PW91 run on TiVSi₂ in Pmmm finished: density of states N(E) averaged over approximately EF ± 0.2 eV = 0.724 states/eV per atom, average vF = 3.680 10⁵ m/s
DFT-PBEsol run on RuPt₂Ni₃Si₃ in Amm2 finished: density of states N(E) averaged over approximately EF ± 0.2 eV = 0.457 states/eV per atom